Simulation summary

When free-standing h-BN monolayer with one B vacancy, the 3 atoms bordering it swapped for O, plus one Rh adatom (where it lands, in a periodic sheet of 71 atoms) is calculated with HSE06+rVV10 on r2SCAN+rVV10 geometries, the HOMO energy referenced to vacuum at the atom-bearing face is -4.63 eV and the energy of the lowest unoccupied state referenced to the atom-side vacuum level is -2.34 eV.

When Hf single atom + V_Se(top) in free-standing 1H-MoSe2 monolayer (where it lands from above, in a periodic sheet of 80 atoms) is calculated with HSE06+rVV10 on r2SCAN+rVV10 geometries, the HOMO energy referenced to vacuum at the atom-bearing face is -5.42 eV and the energy of the lowest unoccupied state referenced to the atom-side vacuum level is -3.64 eV.

When one Cr atom on free-standing monolayer h-BN with a 21.8° tilt boundary of pentagons and heptagons, with N-N bonds (where it lands from above, in a periodic sheet of 96 atoms) is calculated with HSE06+rVV10 on r2SCAN+rVV10 geometries (remark: the cell has a second, opposite boundary), the HOMO energy referenced to vacuum at the atom-bearing face is -4.03 eV and the energy of the lowest unoccupied state referenced to the atom-side vacuum level is -2.00 eV.

We ran HSE06+rVV10 on r2SCAN+rVV10 geometries on one Cs atom on a free-standing 1H-WS2 monolayer with a top-bottom S vacancy pair at the closest possible separation (where it lands, in a periodic sheet of 79 atoms) and found that its HOMO energy referenced to vacuum at the atom-bearing face is -4.31 eV and its energy of the lowest unoccupied state referenced to the atom-side vacuum level is -3.40 eV.

When lone sodium adatom on suspended monolayer 1H-WS2 with a tungsten monovacancy (where it lands, in a periodic sheet of 80 atoms) is calculated with HSE06+rVV10 on r2SCAN+rVV10 geometries, the HOMO energy referenced to vacuum at the atom-bearing face is -5.02 eV and the energy of the lowest unoccupied state referenced to the atom-side vacuum level is -4.36 eV.

When one aluminum atom on an unsupported 1H-WS2 monolayer with two neighbouring sulfur vacancies on the upper side (where it lands from above, in a periodic sheet of 79 atoms) is calculated with HSE06+rVV10 on r2SCAN+rVV10 geometries, the HOMO energy referenced to vacuum at the atom-bearing face is -5.78 eV and the energy of the lowest unoccupied state referenced to the atom-side vacuum level is -4.69 eV.

We ran HSE06+rVV10 on r2SCAN+rVV10 geometries on one Ag adatom on freestanding perfect h-BN monolayer with the in-plane lattice expanded by 6% biaxially (where it lands, in a periodic sheet of 72 atoms) and found that its HOMO energy referenced to vacuum at the atom-bearing face is -4.50 eV and its energy of the lowest unoccupied state referenced to the atom-side vacuum level is -2.99 eV.

When free-standing monolayer h-BN with a 21.8° tilt boundary of pentagons and heptagons, with N-N bonds (in a periodic sheet of 96 atoms) is calculated with r2SCAN+rVV10 (remark: the cell has a second, opposite boundary), the highest filled level relative to the vacuum (upper face) is -5.38 eV and the lowest empty level relative to the vacuum (upper face) is -2.06 eV.

When one Zn atom on a free-standing 1H-WSe2 monolayer with a top-bottom Se vacancy pair at the closest possible separation (where it lands, in a periodic sheet of 79 atoms) is calculated with HSE06+rVV10 on r2SCAN+rVV10 geometries, the HOMO energy referenced to vacuum at the atom-bearing face is -4.99 eV and the energy of the lowest unoccupied state referenced to the atom-side vacuum level is -4.14 eV.

We ran HSE06+rVV10 on r2SCAN+rVV10 geometries on one Fe atom on a substrate-free 1T-HfS2 single layer with an isolated S vacancy in the upper atomic plane of S (where it lands from above, in a periodic sheet of 47 atoms) and found that its HOMO energy referenced to vacuum at the atom-bearing face is -5.31 eV and its energy of the lowest unoccupied state referenced to the atom-side vacuum level is -4.69 eV.

When one K adatom on freestanding monolayer h-BN with a ring vacancy of six atoms (where it lands, in a periodic sheet of 66 atoms) is calculated with HSE06+rVV10 on r2SCAN+rVV10 geometries, the HOMO energy referenced to vacuum at the atom-bearing face is -4.43 eV and the energy of the lowest unoccupied state referenced to the atom-side vacuum level is -2.43 eV.

We ran r2SCAN+rVV10 on one Au atom on free-standing monolayer 1H-MoS2 with one Mo vacancy (where it lands, in a periodic sheet of 80 atoms) and found that its HOMO energy referenced to vacuum at the atom-bearing face is -5.58 eV and its energy of the lowest unoccupied state referenced to the atom-side vacuum level is -5.09 eV.